r²SCAN+U predicts that KPb2UCl8 (P2/m) has an energy separation to the next valence band of the same spin of 0.00 eV and an energy separation between the spin-up and spin-down valence-band maxima of 2.35 eV.
r²SCAN+U gives hausmannite (Mn3O4) an energy separation to the next valence band of the same spin of 0.00 eV.
r2SCAN predicts that LiCmO2 (P2_1/c) has an energy separation to the next valence band of the same spin of 0.00 eV.
r²SCAN+rVV10 predicts that Ca3Th2PuP6 (C2/m) has an energy separation to the next valence band of the same spin of 0.14 eV.
r2SCAN predicts that Sr2YbOsO6 (P2_1/c) has an energy separation to the next valence band of the same spin of 0.10 eV.
r2SCAN predicts that YbBiGeO5 (Pbca) has an energy separation to the next valence band of the same spin of 0.00 eV.
r2SCAN gives LiCrSnS4 (Imma) an energy separation to the next valence band of the same spin of 0.00 eV.
r²SCAN+U predicts that CaMnF5 (C2/c) has an energy separation to the next valence band of the same spin of 1.52 eV.